Simulation summary

- HgCaBr₂ [R3̄m]: DFT-r2SCAN cell volume per atom 42.0 Å³/atom
- (112̄0) InAgSe₂ surface [R3m], t_film = 8.6 Å: DFT-HSE06 (remark: doubtful: this k-mesh is coarse for a metal) E_vac − E_CBM 4.53 eV
- (100) Mn₂CrSrF₈ surface [Cmmm], t_film = 10.5 Å: HISS (remark: not the ground state) ionisation energy 6.09 eV
- Zr2Ru12Si7 [P-6], Na substituting for Zr (18-fold site), 1 in 4: DFT-PBEsol ΔE_sub 3.43 eV
- TiCdTlCsO₄ [I4̄]: r²SCAN50+SOC (remark: doubtful: it includes the strain energy of another functional's geometry) energy relative to the composition-weighted average of Cs₂CdTiO₄ and Tl₂CdTiO₄ in their I4̄ forms -1.170 meV per atom
- ZnSrLiF₆ [P312], neutral lithium self-interstitial (Liᵢ), 27-atom simulation cell, with respect to the elemental phases: rev-vdW-DF2 (remark: doubtful: it includes the strain energy of another functional's geometry) defect formation enthalpy ΔH_f -5.99 eV
- Ba2SnBi2 [Immm], (001) surface, 10.2 Å film: DFT-HSE06 (remark: doubtful: it includes the strain energy of another functional's geometry) surface energy 0.66 J/m²
- Ga₅InAs₃Sb₃ [Pm], substitutional mercury on the gallium site (Hg_Ga) (site 5 of 5), site fraction 1/10: DFT-HSE06 calculated HOMO-LUMO energy gap ΔE_HL 0.000 eV
- (112̄0) SnPbSSe surface [R3m], t_film = 4.2 Å: DFT-r2SCAN (remark: doubtful: the cells may differ in a second way, such as a distortion that only some of them made, so their differences needn't come from the stated change) E_vac − E_CBM 3.25 eV
- (110) Ir₄FeRu₄ surface [I4/mmm], t_film = 11.3 Å: PET-OMat-S (machine-learned potential) surface energy 3.11 J/m²
- Al₂Ga₄N₃P₃ [P2], neutral vacancy on the aluminum sublattice (V_Al) (site 2 of 2), 24-atom simulation cell, with respect to the elemental phases: DFT-HSE06 (remark: doubtful: it includes the strain energy of another functional's geometry) defect formation enthalpy ΔH_f 4.02 eV
- Cu4Zn2Sn2SeS7 [Cm], middle pair: DFT-HSE06 a-axis length 12.76 angstrom, unit cell dimension b 15.39 angstrom, c lattice constant 9.267 angstrom, shortest Se–Se distance 4.125 angstrom
- MgZn3Si2O8 [Imm2], Al substituting for Mg, 1 in 4: GAM (remark: doubtful: it includes the strain energy of another functional's geometry) ΔE_sub 2.05 eV
- (112̄0) TlRbS surface [P3m1], t_film = 10.7 Å: DFT-PBEsol ionisation energy 3.87 eV
- Cs₂GeSe₄ [C2/m], substitutional rubidium on the cesium site (Rb_Cs) (site 2 of 2), site fraction 1/12: DFT-r2SCAN ΔE_sub 0.19 eV
- Y₂SrF₈ [C2]: DFT (LDA) (remark: doubtful) hole effective mass m_h* harmonically averaged over directions 2.659 m_e
- Al₃Ga₂In₂N₇ [R3m]: r²SCANh calculated largest energy gap near the Fermi level 1.847 eV, calculated HOMO-LUMO energy gap ΔE_HL 1.847 eV
- Co₆SrS₈ [R3̄]: DFT (LDA) (remark: doubtful: the average over energy may be far from the value at the Fermi level itself, and can even change the other way) density of states within about 0.4 eV of the Fermi energy 0.653 states/eV per atom
- Co₄RhTi [F4̄3m], neutral antisite rhodium on the titanium sublattice (Rh_Ti), 24-atom supercell: optPBE-vdW (remark: doubtful) density of states within about 0.4 eV of the Fermi energy 1.317 states/eV per atom, spin polarisation in the vicinity of the Fermi level -57.04 %, total magnetic moment per cell 27 Bohr magnetons, largest local spin magnetic moment μ_spin 1.628 Bohr magnetons
- CdHg3STe3 [Amm2], Zn substituting for Cd, 1 in 4: r²SCAN+rVV10 ΔE_sub 0.17 eV
- Zr3Pd3Zn2Al [Cm], Ga substituting for Zn, 1 in 12: DFT-r2SCAN a-axis length 7.123 angstrom, unit cell dimension b 12.55 angstrom, c lattice constant 3.503 angstrom, average bond length at the dopant site (4 nearest neighbors) 2.625 angstrom, ΔV_atom/V_atom 0.079 %
- (001) Cu₆Au₅Mn surface [Immm], t_film = 11.8 Å: DFT-r2SCAN mean nearest-neighbor separation 2.647 angstrom, slab thickness d between the centres of the outermost atoms 10.05 angstrom, minimum interatomic distance 2.605 angstrom
- 1T-TiS₂ [P3̄m1], substitutional tin on the titanium site (Sn_Ti), site fraction 1/9: B1WC calculated largest energy gap near the Fermi level 0.686 eV, calculated HOMO-LUMO energy gap ΔE_HL 0.686 eV [expt.: undoped TiS2 (C6 (CdI2 type), P-3m1): optical gap 0.7 eV (298 K, near-stoichiometric, slightly Ti-rich)]
- Sr2Zr2Sb2OF2 [I4/mmm]: optB88-vdW density of states within about 0.4 eV of the Fermi energy 0.289 states/eV per atom